Simulation summary

A surface Si atom (bonded to 3 Si, and to F of the adsorbate; 0.4 Å below the adsorbate-free surface's top heavy atom) beside intact adsorbed TaF5 on p(2×2) asymmetric-dimer reconstruction of clean Si(100) (coverage 0.85 × 10¹⁴ cm⁻²) was studied in r2SCAN+rVV10 (remark: partly dissociated, with a bond stretched by over 18%), where its smallest bonded Si–Si distance equals 2.35 Å, its d_max(Si–Si) equals 2.37 Å and its Si–F bond length to the adsorbate equals 1.71 Å.

A surface Si atom (bonded to 2 Si and 4 Ti, and to Si of the adsorbate; 0.1 Å above the adsorbate-free surface's top heavy atom) beside intact adsorbed Si2Cl6 on bare C54-TiSi2(001) (coverage 0.64 per nm²) was studied in r2SCAN+rVV10 (remark: the thin slab distorts; the surface is metastable, as it has a lower form; partly dissociated, with a bond stretched by over 18%; at best metastable, as a reacted form is lower; a bond of the surface opens), where its smallest bonded Si–Si distance equals 2.59 Å, its d_max(Si–Si) equals 2.61 Å, its d_min(Si–Ti) equals 2.64 Å, its maximum bond distance r_max(Si–Ti) equals 2.94 Å and its bond distance r(Si–Si) to the adsorbate equals 2.39 Å.